Calculated properties

amorphous InGaZnO4 of low density (5.24 g/cm³), Zn atom (bonded to 3 O; 3.66 Å from the defect) at interstitial H (charge -1; as H on metal; nearest metals In at 1.7 Å, Ga at 3.1 Å, Ga at 3.5 Å, Zn at 3.7 Å and Ga at 3.7 Å) by r²SCAN (remark: not checked against measurements; a learned potential made the glass; usually not the lowest form at this charge; without the cell's charged background, about 0.2 eV higher per unit of positive charge; with the core hole its sign may differ) => initial-state Zn 1s binding energy relative to the average for zinc in the defect-free film 0.70 eV, ΔE_B(Zn 1s, initial state) with respect to the same site in the defect-free cell -0.10 eV